First-principles data

Within r2SCAN, orthorhombic Rh₆Y₅Ca (space group Immm, #71) is found to have a partial DOS of Ca 3d states at EF per eV and Ca atom of 0.16, a partial DOS of Y 4d states at EF per eV and Y atom of 0.29 and a partial DOS of Rh 4d states at EF per eV and Rh atom of 0.30.

Within r2SCAN+rVV10, monoclinic Hg₅I₂ (space group C2/m, #12) is found to have a conduction-band effective mass of 0.10 m_0.

trigonal Cr₄CoTe₈ (space group P3̄m1, #164) was studied in r2SCAN, where its cell volume per atom equals 25.2 A^3/atom.

tetragonal Rh₃RuSr₂Si₄ (space group P4̄m2, #115) was studied in r2SCAN, where its shortest Rh–Si bond length equals 2.36 Å, its shortest Ru–Si bond length equals 2.36 Å and its shortest Sr–Si bond length equals 3.28 Å.

Within r2SCAN, monoclinic gadolinium oxyorthosilicate (space group C2/c, #15) is found to have a largest magnetic moment from the spin density integrated over an atomic sphere of 6.85 μ_B and a min E(other magnetic orders) − min E(altermagnetic orders) of -0.9 meV per magnetic atom.

Within r2SCAN, tetragonal Ca₄Sr₄Ba (space group I4/mmm, #139) is found to have a shear modulus G of 7.2 GPa, a Young's modulus of 18.3 GPa, a Poisson coefficient of 0.27, a calculated density of 2.33 g/cc, a bulk modulus of 13.4 GPa and an elastic anisotropy index Aᵁ of 2.6.

tetragonal BiInPt₅ (space group P4/mmm, #123) was studied in r2SCAN, where its reflectivity for light of wavelength 450 nm equals 60 %, its reflectivity for light of wavelength 550 nm equals 66 %, its reflectivity for light of wavelength 633 nm equals 67 % and its reflectivity for light of wavelength 650 nm equals 67 %.

Cs2HgPo (space group Fm-3m) was studied in HSE06, where its calculated Eg (direct) equals 2.47 eV, its calculated Eg (with SOC) equals 1.67 eV and its calculated minimum direct band gap with spin-orbit coupling equals 1.86 eV.

Within r2SCAN+rVV10, monoclinic Sr₂(C₂HO₄)₂(C₂O₄)·2H₂O (space group P2₁/c, #14) is found to have an electron occupation of the 1s subshell per hydrogen atom of 0.4, an occupied H 1s band center relative to the valence band maximum of -7.25 eV, an electron occupation of the 2p subshell per carbon atom of 1.8, an occupied C 2p band center relative to the valence band maximum of -6.21 eV, an electron occupation of the 2p subshell per oxygen atom of 4.7 and an occupied O 2p band center relative to the valence band maximum of -3.48 eV.

Within r2SCAN, LiMg2Ag (space group Fm-3m) is found to have an average volume of lithium atoms by Bader partitioning of 3.9 Å^3, an average volume of magnesium atoms by Bader partitioning of 9.1 Å^3 and an average volume of silver atoms by Bader partitioning of 51.2 Å^3.

tetragonal Ru₅Nb₂B₂Sb (space group P4/mbm, #127) was studied in r2SCAN, where its DOS(EF) equals 0.19 per eV per atom.

Within HSE06, Mg2FeIrO6 (space group R3) is found to have a calculated bandgap of 1.17 eV.

monoclinic Co₃(PO₄)₂·8H₂O (space group C2/m, #12) was studied in r2SCAN+U+rVV10, where its effective mass mn* for electrons 3° away from the c axis equals 48 m_0.

cubic TaInSr₂O₆ (space group Fm3̄m, #225) was studied in r2SCAN, where its electron occupation of the 2p subshell per oxygen atom equals 5.1 and its occupied O 2p band center relative to the valence band maximum equals -1.92 eV.

triclinic C₁₂H₁₀N₁₀Zn (space group P1̄, #2) was studied in r2SCAN+rVV10, where its splitting of the top two valence bands equals 0.00 eV.

monoclinic LaKCs₂F₆ (space group P2₁/c, #14) was studied in r2SCAN, where its electron DOS mass mde equals 0.50 m_0, its effective DOS Nc (T = 300 K) equals 8.9e+18 cm^-3, its energy separation to the next conduction band equals 0.43 eV, its hole effective mass equals 8.5 m_0, its hole density-of-states effective mass equals 19 m_0 and its effective valence band density of states (300 K) equals 2e+21 cm^-3.

monoclinic Sr₃SeO₆ (space group P2₁/c, #14) was studied in r2SCAN, where its principal EFG component Vzz at the Se site equals 0.29 ×10²¹ V/m² and its asymmetry parameter η of the Se EFG tensor equals 0.93.

Within r2SCAN, tetragonal AlZn₇La₂ (space group P4̄m2, #115) is found to have an ε2^inter(3 eV) of 10 and an ε2^inter(5 eV) of 8.8.

tetragonal Sn₃Pd₄MgCa₂ (space group P4̄m2, #115) was studied in r2SCAN, where its principal EFG component Vzz at the Ca site equals 0.73 ×10²¹ V/m², its asymmetry parameter η of the Ca EFG tensor equals 0.20, its magnitude of the Ca quadrupole coupling constant equals 0.722 MHz, its frequency of the uppermost Ca NQR line equals 0.154 MHz, its principal EFG component Vzz at the Mg site equals 0.62 ×10²¹ V/m² and its asymmetry parameter η of the Mg EFG tensor equals 0.00.

Within r2SCAN, Sr2Cu3Sn5 (space group Ibam) is found to have a DOS at the Fermi level (SOC included) of 0.35 per eV per atom.

monoclinic UPb₂O₅ (space group C2/c, #15) was studied in r2SCAN, where its splitting of the top two valence bands equals 0.00 eV.

Within r2SCAN, orthorhombic YBa₂F₇ (space group Pnma, #62) is found to have an a-axis electron effective mass of 0.55 m_0, an electron m* (∥ c) of 0.61 m_0 and an electron effective mass along the b axis of 0.61 m_0.

orthorhombic Zn₃Ag₂Cu (space group Cmmm, #65) was studied in r2SCAN, where its formation energy from the elements equals -0.04 eV/atom.

cubic Ga₄Ru₄Y₃ (space group I4̄3m, #217) was studied in r2SCAN, where its cell volume per atom equals 19.5 A^3/atom.

Within r2SCAN, Fe6CoNi (space group R-3m) is found to have a mean imaginary part of the interband dielectric function from 800 to 2500 nm of 35.

hexagonal Al₅Y (space group P6₃22, #182) was studied in r2SCAN, where its average volume of yttrium atoms by Bader partitioning equals 16.1 Å^3 and its average volume of aluminum atoms by Bader partitioning equals 18.8 Å^3.

monoclinic GaZr₄Ge₃ (space group Pm, #6) was studied in r2SCAN, where its cell volume per atom equals 18.9 A^3/atom.

Within r2SCAN, W4MoCr5 (space group P4/mmm) is found to have a formation energy from the elements of 0.15 eV/atom.

Within r2SCAN+rVV10, monoclinic Ga₂ZnTe₂S₂ (space group C2, #5) is found to have an elastic constant C11 of 110 GPa, an elastic constant C12 of 35.6 GPa, an elastic constant C13 of 13.4 GPa, an elastic constant C22 of 61.2 GPa, an elastic constant C23 of 32.8 GPa and an elastic constant C33 of 74.6 GPa.

Within r2SCAN, MnCoPt6 (space group C2/m) is found to have an average volume of manganese atoms by Bader partitioning of 9.6 Å^3, an average volume of cobalt atoms by Bader partitioning of 10.0 Å^3 and an average volume of platinum atoms by Bader partitioning of 16.5 Å^3.

monoclinic Tl₃NaSb₂Te₆ (space group C2/m, #12) was studied in r2SCAN+rVV10, where its partial DOS of Tl 6s states at EF per eV and Tl atom equals 0.29, its partial DOS of Tl 6p states at EF per eV and Tl atom equals 0.071, its partial DOS of Sb 5s states at EF per eV and Sb atom equals 0.14, its partial DOS of Sb 5p states at EF per eV and Sb atom equals 0.12, its partial DOS of Te 5s states at EF per eV and Te atom equals 0.009 and its partial DOS of Te 5p states at EF per eV and Te atom equals 0.58.

orthorhombic AlAg₆Mg₅ (space group Immm, #71) was studied in r2SCAN, where its ε2^inter(3 eV) equals 6.4 and its ε2^inter(5 eV) equals 2.2.